Computed values

crystal  space group  system  method  remark  result
Ca2Mg3Zn  R-3m  -  HSE06  -  D(E) averaged from about 0.2 eV below to about 0.2 eV above E_F 0.598 states/eV per atom
Nb2Ti2CN3  No. 44  -  PBEsol  -  D(E) averaged from about 0.2 eV below to about 0.2 eV above E_F 0.394 states/eV per atom; arithmetic mean of the Voigt and Reuss shear moduli 189.8 GPa; isotropic Young's modulus in the Voigt–Reuss–Hill (VRH) scheme 473.1 GPa; Voigt-Reuss-Hill Poisson ratio ν_VRH 0.246; longitudinal sound velocity v_l (polycrystalline) 9.028 km s⁻¹; polycrystalline shear wave velocity 5.239 km s⁻¹
Al2PtIr  No. 123  -  optB88-vdW  -  D(E) averaged from about 0.2 eV below to about 0.2 eV above E_F 0.224 states/eV per atom; ⟨v_F⟩ 9.508 10⁵ m/s; arithmetic mean of the Voigt and Reuss shear moduli 88.12 GPa; isotropic Young's modulus in the Voigt–Reuss–Hill (VRH) scheme 231.6 GPa; elastic tensor component C11 308.7 GPa; elastic tensor component C12 160.2 GPa
Y3CuZn2  P-3m1  on the lattice of Y3AuZn2  r2SCAN  -  D(E) averaged from about 0.2 eV below to about 0.2 eV above E_F 0.797 states/eV per atom; Drude ħω_p (rms average over x, y and z) 3.837 eV; basal-plane Drude plasma energy ħω_p 4.033 eV; bare c-axis plasma frequency ω_p,c 3.412 eV; mean ρ_0 × λ over crystal directions 14.59 10⁻¹⁶ Ω m²; product of resistivity and electron mean free path in the ab plane 13.14 10⁻¹⁶ Ω m²
Sn2SiGe3  No. 156  -  PBEsol+SOC  -  D(E) averaged from about 0.2 eV below to about 0.2 eV above E_F 0.060 states/eV per atom
Nb4C2SiSn  P-6m2  on the lattice of Hf4C2SiSn  HSE06  -  D(E) averaged from about 0.2 eV below to about 0.2 eV above E_F 0.437 states/eV per atom
PdNbGeSi  No. 31  -  r2SCAN+D3(BJ)-ATM  -  D(E) averaged from about 0.2 eV below to about 0.2 eV above E_F 0.743 states/eV per atom
Sn3Au2Sc3  No. 189  on the lattice of Sc3Ir2Sn3  r2SCAN  -  D(E) averaged from about 0.2 eV below to about 0.2 eV above E_F 0.491 states/eV per atom
Sn4Ni  No. 139  -1.2% biaxial strain in the (001) plane  optB88-vdW  -  D(E) averaged from about 0.2 eV below to about 0.2 eV above E_F 0.484 states/eV per atom; average in-plane stress (tensile positive) -1.757 GPa
Al6Ga2Fe  No. 189  -  r2SCAN+rVV10  -  D(E) averaged from about 0.2 eV below to about 0.2 eV above E_F 0.257 states/eV per atom; spin polarization near the Fermi level 11.29 %; largest atomic spin magnetic moment 0.719 Bohr magnetons
Ga2Na5  No. 166  on the lattice of Na5Sn2  r2SCAN  -  D(E) averaged from about 0.2 eV below to about 0.2 eV above E_F 0.464 states/eV per atom
La5Al  Cmmm  -  TM  -  D(E) averaged from about 0.2 eV below to about 0.2 eV above E_F 1.339 states/eV per atom
AgCu3LuMg  No. 160  -  r2SCAN+SOC  -  D(E) averaged from about 0.2 eV below to about 0.2 eV above E_F 0.469 states/eV per atom
Nb4C3  No. 12  -  r2SCAN+SOC  -  D(E) averaged from about 0.2 eV below to about 0.2 eV above E_F 0.386 states/eV per atom
InPt2Sr2  No. 71  -  rev-vdW-DF2  -  D(E) averaged from about 0.2 eV below to about 0.2 eV above E_F 0.568 states/eV per atom
AgPtCd2  No. 123  -  LDA  -  D(E) averaged from about 0.2 eV below to about 0.2 eV above E_F 0.344 states/eV per atom
GeNb3C3Sn  No. 25  +0.5% biaxial strain in the (001) plane  HSE06  -  D(E) averaged from about 0.2 eV below to about 0.2 eV above E_F 0.372 states/eV per atom
AgSn2  Fm-3m  -  HSEsol  doubtful  D(E) averaged from about 0.2 eV below to about 0.2 eV above E_F 0.483 states/eV per atom; ⟨v_F⟩ 11.50 10⁵ m/s
Ti4LiAg  P4/mmm  -  BEEF-vdW  -  D(E) averaged from about 0.2 eV below to about 0.2 eV above E_F 0.905 states/eV per atom
CoSc4  No. 87  +1% biaxial strain in the (100) plane, other dimensions held  HSE06  -  D(E) averaged from about 0.2 eV below to about 0.2 eV above E_F 0.803 states/eV per atom; ΔE vs. the undeformed cell 1.980 meV per atom; average in-plane stress (tensile positive) 1.603 GPa
Cd2Zr2Zn  I4/mmm  on the lattice of Mg2Zr2Zn  r2SCAN  -  D(E) averaged from about 0.2 eV below to about 0.2 eV above E_F 0.697 states/eV per atom; Drude ħω_p (rms average over x, y and z) 4.181 eV; basal-plane Drude plasma energy ħω_p 4.776 eV; bare c-axis plasma frequency ω_p,c 2.608 eV; mean ρ_0 × λ over crystal directions 14.73 10⁻¹⁶ Ω m²; product of resistivity and electron mean free path in the ab plane 11.11 10⁻¹⁶ Ω m²
PtAl4Ga  P4/mmm  -  optB88-vdW  -  D(E) averaged from about 0.2 eV below to about 0.2 eV above E_F 0.265 states/eV per atom
TiW5Sb2  P-4m2  -  HSEsol  -  D(E) averaged from about 0.2 eV below to about 0.2 eV above E_F 0.401 states/eV per atom
AlMo4  No. 87  -  HISS  -  D(E) averaged from about 0.2 eV below to about 0.2 eV above E_F 0.414 states/eV per atom
Cu3SbS4  No. 215  -1.2% uniaxial strain along [111]  v2-sregTM  -  D(E) averaged from about 0.2 eV below to about 0.2 eV above E_F 0.244 states/eV per atom
cubic perovskite MoBaO3  -  -1% uniaxial strain along [111]  SG4  -  D(E) averaged from about 0.2 eV below to about 0.2 eV above E_F 0.363 states/eV per atom; ΔE vs. the undeformed cell 0.988 meV per atom; σ (uniaxial, tension positive) -2.306 GPa
TiNi5  Cmmm  -3% uniaxial strain along [001], other dimensions held  PBEsol  -  D(E) averaged from about 0.2 eV below to about 0.2 eV above E_F 1.015 states/eV per atom; ΔE vs. the undeformed cell 9.578 meV per atom; σ (uniaxial, tension positive) -9.678 GPa
CrCo2  Immm  -  PBEsol  -  D(E) averaged from about 0.2 eV below to about 0.2 eV above E_F 1.339 states/eV per atom; ⟨v_F⟩ 2.649 10⁵ m/s; spin polarization near the Fermi level -26.80 %; arithmetic mean of the Voigt and Reuss shear moduli 144.0 GPa; isotropic Young's modulus in the Voigt–Reuss–Hill (VRH) scheme 367.4 GPa; largest atomic spin magnetic moment 0.595 Bohr magnetons
Ti6Sn2O  P-3m1  -  v2-sregTM  -  D(E) averaged from about 0.2 eV below to about 0.2 eV above E_F 0.929 states/eV per atom
MoZr2HfN4  No. 10  -  PBEsol  -  D(E) averaged from about 0.2 eV below to about 0.2 eV above E_F 0.321 states/eV per atom
BaCd5  P6/mmm  -  r2SCAN+SOC  doubtful  D(E) averaged from about 0.2 eV below to about 0.2 eV above E_F 0.412 states/eV per atom
Au3Pt  No. 12  +2.4% biaxial strain in the (001) plane  HISS+SOC  doubtful: the average over energy may be far from the value at the Fermi level itself, and can even change the other way  D(E) averaged from about 0.2 eV below to about 0.2 eV above E_F 0.275 states/eV per atom